According to PBE, Ta3AlC2 (P63/mmc) (-2% uniaxial strain along [1-100]) has a density of states within about 0.4 eV of the Fermi energy of 0.187 states/eV per atom, a total energy per atom referenced to zero strain of 6.852 meV per atom and a uniaxial stress (tension positive) of -8.318 GPa.

According to AM05, cubic intermetallic Ca<sub>3</sub>Pb (Pm-3m) (+0.8% uniaxial strain along [001]) has an average Fermi velocity of 2.462 10⁵ m/s.